crystal & system & theory & total spin population on the Hf atoms [electrons] & total spin population on the O atoms [electrons] & total spin population on the Ti atoms [electrons] \\
\hline
monoclinic hafnium oxide & Ti-vacancy pair (TiHf–VO), q = +1, S = 1/2, 3-fold coordinated O site with a mean Hf–O distance of 2.08 Å, approximate C1 symmetry & DD-PBE0 on HSE06 geometries & 0.03 & 0.10 & 0.87 \\